Simulation summary

O diffusion along the coincidence interface of Mo(110) with N-terminated WC-type TaN(0001), near-coincidence 15:14 cell, rotated through 0.4°, TaN layer under 1.4% and -0.7% in-plane strain; DFT (PBEsol) (remark: the same calculation in r2SCAN missed its lab check; an idealized interface; metastable, as the host can rebuild around the defect); migration barrier of the interstitial O (along [-111]) 2.09 eV; migration barrier of the interstitial O (along [1-12]) 1.93 eV
O diffusion along the Σ5 (001) twist grain boundary in fcc Ir; RPBE (remark: the same calculation in r2SCAN missed its lab check); migration barrier of the interstitial O (along [310]) 1.42 eV; migration barrier of the interstitial O (along [-130]) 1.42 eV
O diffusion along the coincidence interface of Cu(111) with Ta-terminated trigonal Ta2N(0001), matched at 13:9 surface cells, rotated by 13.9°, Ta2N strained by -1.2% and -1.2%; r2SCAN meta-GGA (remark: this method missed its lab check; an idealized interface); migration barrier of the interstitial O (along [-101]) 1.47 eV; migration barrier of the interstitial O (along [1-21]) 1.47 eV
migration of O atoms along the symmetric Σ7 [-111] tilt grain boundary on the (321) plane in fcc Au; RPBE (remark: the same calculation in r2SCAN missed its lab check); migration barrier of the interstitial O (along [-111]) 0.32 eV; migration barrier of the interstitial O (along [1-45]) 0.38 eV
O diffusion along the metastable form of the coincidence interface of Mo(110) with two sheets of graphene, 16:22 surface unit cell match, twist angle 6.2°, graphene strain -0.1% and -2.6%; r2SCAN+rVV10 (remark: the same calculation in r2SCAN missed its lab check; an idealized interface; some host atoms leave their sites in the lowest form; the clean interface may be only metastable); migration barrier of the interstitial O (along [-111]) 1.83 eV; migration barrier of the interstitial O (along [1-12]) 1.83 eV
oxygen diffusion along the Σ11 (113)[1-10] symmetric tilt grain boundary in face-centered cubic aluminum; RPBE (remark: the same calculation in r2SCAN missed its lab check); migration barrier of the interstitial O (along [1-10]) 0.64 eV; migration barrier of the interstitial O (along [33-2]) 0.86 eV